First-principles data

Calculations on aqueous [MnF4(H2O)2]⁻ (octahedral, quintet) with ωB97M-V/SMD//B3LYP-D4 with no outer waters yield an IAO partial charge of Mn of 1.76 e, an average intrinsic atomic orbital (IAO) charge per F ligand of -0.72 e, a mean IAO fragment charge per aquo ligand of 0.06 e, an intrinsic atomic orbital (IAO) charge of the most positive hydrogen of 0.424 e and a spin population on Mn of 3.80.

With ωB97M-V/SMD//B3LYP-D4 with no outer waters, we obtain for aqueous [MnCl4]²⁻ (tetrahedral, sextet) an IAO partial charge of Mn of 1.25 e, an average intrinsic atomic orbital (IAO) charge per Cl ligand of -0.81 e and a spin population on Mn of 4.74.

With ωB97M-V/SMD//B3LYP-D4 with no outer waters, we obtain for the [Mn(NH₃)₂(H₂O)₄]2+ cation in aqueous media (octahedral, sextet) an IAO partial charge of Mn of 1.45 e, an IAO fragment charge averaged over the NH3 ligands of 0.12 e, a mean IAO fragment charge per aquo ligand of 0.08 e, an intrinsic atomic orbital (IAO) charge of the most positive hydrogen of 0.432 e and a spin population on Mn of 4.81.

Calculations on aqueous [Mn(H2O)6]³⁺ (octahedral, quintet) with ωB97M-V/SMD//B3LYP-D4 with no outer waters yield an IAO partial charge of Mn of 1.80 e, a mean IAO fragment charge per aquo ligand of 0.20 e, an intrinsic atomic orbital (IAO) charge of the most positive hydrogen of 0.467 e and a spin population on Mn of 3.86.